Calculated properties

At the binary-encounter-Bethe (BEB) theory on G0W0 levels//ωB97X-D3(BJ) level, gaseous IF (name: iodine monofluoride) (remark: not checked against measurements) shows a 12 eV total electron ionisation (EI) cross-section of 0.337 Å², a 15 eV total electron ionisation (EI) cross-section of 1.11 Å², a 20 eV total electron ionisation (EI) cross-section of 2.42 Å², a 30 eV total electron ionisation (EI) cross-section of 4.23 Å², a 50 eV total electron ionisation (EI) cross-section of 5.64 Å² and a 70 eV total electron ionisation (EI) cross-section of 5.93 Å². According to r²SCAN with semicore states, an In atom (bonded to 6 O at 2.12 to 2.33 Å) in amorphous indium gallium zinc oxide with an atomic ratio of In:Ga:Zn = 2:1:3 (defect-free, quenched sample 7) (remark: such values missed their lab check, which had only other elements; a learned potential made the glass) has a C_Q(¹¹⁵In) of -211 MHz. At the DFT (r2SCAN) level, the N_i–S_Ru defect pair in Ru [P63/mmc, no. 194] (96-site supercell, 2.53 Å apart, sharing no host neighbours, N beside 5 Ru) shows a change in total relaxation volume on association of the two defects of -0.3 Å3, a largest displacement among the host lattice atoms of 0.17 Å, a q_Bader(N) of -1.02 e, a closest N-Ru contact of 1.97 Å, a q_Bader(S) of -0.47 e and a closest S-Ru contact of 2.19 Å. According to ωB97M-V/SMD//B3LYP-D4, F⁻ attack on the Si-Si bond of SiF3-SiF3 in aqueous solution (silicon cluster model) (3 further explicit waters, etchant at 1 mol/L, associative path) (remark: this method missed its lab check) has a reactant complex (RC) electronic energy relative to infinitely separated reactants of -51.1 kJ/mol, an electronic energy ΔE of the first intermediate (an adduct) with the separated reactants as zero of -122.8 kJ/mol, an electronic energy of the second transition state relative to the separated reactants (Si-F forms and 3 H transfers) of -108.3 kJ/mol, an electronic energy of the addition intermediate Int2 relative to the separated-reactant asymptote of -160.9 kJ/mol, an electronic energy of the third transition state relative to the separated reactants (Si-Si breaks) of -117.3 kJ/mol and a relative electronic energy of the third intermediate, post-cleavage with a new group bonded to the central atom, referenced to the infinitely separated reactants of -124.6 kJ/mol. According to r²SCAN ΔSCF on r²SCAN+rVV10 geometries, a surface Zr atom (bonded to 6 O, and to O of the adsorbate; 1.5 Å below the adsorbate-free surface's top heavy atom; one of 2 alike) beside intact adsorbed Hf(OMe)4 on surface-hydroxylated m-ZrO2(-111) (4.5 OH_br/nm²) (coverage 0.75 per nm²) (remark: its lab check passed, but had no case like this; its calibration, in a metal, may not carry over; a bond of the surface opens; less sure for a transition metal in a compound) has a Zr 3d5/2 binding energy (referenced to the vacuum level of the adsorbate-free surface, calibrated to one measured line) of 186.10 eV. According to DFT (r2SCAN), a Ga atom (bonded to 4 O; 3.92 Å from the defect) at an O vacancy with one H 2.5 Å away (charge -1; as H on metal; the missing O was bonded to 1 Ga and 2 Zn; the metals nearest to the vacant site are Ga at 1.6 Å, Zn at 1.7 Å, Zn at 2.2 Å, Ga at 2.9 Å and Ga at 3.3 Å) in amorphous Ga-Zn oxide (Ga:Zn = 1:1) (remark: such values missed their lab check; a learned potential made the glass; metals trap two of the electrons) has a NQCC C_Q for Ga-71 of -10.7 MHz and an electric field gradient asymmetry parameter of 0.46. According to r²SCAN molecular dynamics, the recoil ejection of CuH from the surface of surface obtained by adding 9.1 H atoms per nm² to bare Cu(111) (kick along the outward normal to the group CuH as a whole with ligands that it shared with its neighbours, which has 9 Cu-Cu, 1 Cu-H and 2 H-Cu bonds to the surface and whose Cu lies 0.93 Å below the highest atom, 0.66 nm² cell at 0 K, one trajectory after a recoil of 5.359 eV, the departing fragment being the kicked atoms with any ligands that hung on them, less any that have broken away) has a drag-back force on the escaping fragment at 136.15 fs of 0.81 eV/Å and a drag-back force on the escaping fragment at 188.49 fs of 0.27 eV/Å. According to DFT (r2SCAN), an O atom (bonded to 3 In; 1.84 Å from the defect) at an O vacancy holding two H (charge +2; as one H on metal and a hydroxyl; the missing O was bonded to 4 In; nearest metals In at 2.1 Å, In at 2.3 Å, In at 2.3 Å, In at 2.7 Å and Zn at 3.7 Å) in a-InZnO (In:Zn = 2:1) (remark: such values missed their lab check; a learned potential made the glass) has a ¹⁷O NMR quadrupolar coupling parameter C_Q of 4.70 MHz and an electric field gradient asymmetry parameter of 0.36.